First-principles data

Task: estimate the EAM (force field) result for the (010) surface of Fe2Pt3Al [Cmmm] (5.8 Å film).
Answer: E$_{surf}$ 2.15 J m⁻²